DFT results

At the r2SCAN level, a freestanding sheet of NbSSe (isotropic in-plane strain of +0.5%) shows a DOS within ~0.2 eV of E_F of 0.939 states/eV per atom, an energy relative to the unstrained structure of 0.822 meV per atom and an average in-plane stress σ_2D (+ tensile, − compressive) of 0.687 N/m.
At the PBEsol level, SnGe (I4̄m2) (biaxially strained by -1% in the (110) plane) shows a DOS within ~0.2 eV of E_F of 0.452 states/eV per atom and an average v_F of 12.35 10⁵ m/s.
According to PBEsol, W₄MoN₅ (P6̄m2) has a DOS within ~0.2 eV of E_F of 0.518 states/eV per atom.
According to PBE+D3(BJ), PtCdSb₃ (I4mm) has a DOS within ~0.2 eV of E_F of 0.502 states/eV per atom.
At the LAK level, SrMgCuBi₂ (P3m1) shows a DOS within ~0.2 eV of E_F of 0.470 states/eV per atom.
According to PBE, VCrMo₂N₄ (P3̄m1) (biaxially strained by -1.2% in the (0001) plane) (remark: doubtful) has a DOS within ~0.2 eV of E_F of 0.587 states/eV per atom, an energy relative to the unstrained structure of 5.842 meV per atom and a mean in-plane stress σ_∥ (positive = tensile) of -8.382 GPa.
According to LDA, δ1-MoN has a DOS within ~0.2 eV of E_F of 0.524 states/eV per atom, an average v_F of 6.434 10⁵ m/s and a ΔE (vs. P63mc phase) of 101.0 meV per atom.
According to PBE+SOC, InGaSbAs (P3m1) has a DOS within ~0.2 eV of E_F of 0.100 states/eV per atom.
According to AM05, NaCl-type GaAs has a DOS within ~0.2 eV of E_F of 0.576 states/eV per atom and an average v_F of 9.277 10⁵ m/s.
At the AM05 level, Si₇C₃ (R3m) (biaxially strained by +1.5% in the (0001) plane) shows a DOS within ~0.2 eV of E_F of 0.189 states/eV per atom.
At the r2SCAN level, HfZr₃CN₃ (R3m) shows a DOS within ~0.2 eV of E_F of 0.289 states/eV per atom.
At the PBE level, NiAl₂ (Immm) (biaxially strained by -1.6% in the (001) plane) shows a DOS within ~0.2 eV of E_F of 0.282 states/eV per atom, an average v_F of 7.498 10⁵ m/s, an energy relative to the unstrained structure of 2.926 meV per atom and a mean in-plane stress σ_∥ (positive = tensile) of -1.679 GPa.
At the LDA level, NiAl₇ (P6̄m2) shows a DOS within ~0.2 eV of E_F of 0.397 states/eV per atom.
According to LDA, TaP (P-6m2) has a DOS within ~0.2 eV of E_F of 0.155 states/eV per atom and an average v_F of 4.170 10⁵ m/s.
According to PBE, CoCuAl₄ (P4/mmm) has a DOS within ~0.2 eV of E_F of 0.495 states/eV per atom.
At the PBE level, Ni₄Bi₃Sb (P6̄m2) shows a DOS within ~0.2 eV of E_F of 0.713 states/eV per atom.
At the RPBE level, Sr2TiRuO6 (P4/mmm) shows a DOS within ~0.2 eV of E_F of 0.360 states/eV per atom.
At the r2SCAN level, A15 Ti₃Au shows a DOS within ~0.2 eV of E_F of 0.897 states/eV per atom.
At the vdW-DF-cx level, Cr2NbN3 (Immm) shows a DOS within ~0.2 eV of E_F of 0.330 states/eV per atom, a spin polarisation of the electronic states near the Fermi level of -17.30 % and a maximum atom-resolved spin moment of 2.334 Bohr magnetons.
According to LAK, Sr₂GaAl₂Ge (Pmm2) has a DOS within ~0.2 eV of E_F of 0.276 states/eV per atom.
According to r2SCAN, Mo₂ReS₅Se (P3m1) has a DOS within ~0.2 eV of E_F of 0.268 states/eV per atom, a spin polarisation of the electronic states near the Fermi level of 66.19 % and a maximum atom-resolved spin moment of 0.713 Bohr magnetons.
According to PBEsol, W₃Re (Pm3̄n) (biaxially strained by -1.5% in the (001) plane) has a DOS within ~0.2 eV of E_F of 0.809 states/eV per atom, an energy relative to the unstrained structure of 15.78 meV per atom and a mean in-plane stress σ_∥ (positive = tensile) of -11.23 GPa.
According to RPBE, CdSbSnI (Pmmn) has a DOS within ~0.2 eV of E_F of 0.376 states/eV per atom.
At the WC level, BaMgSi (P4/nmm) shows a DOS within ~0.2 eV of E_F of 0.126 states/eV per atom.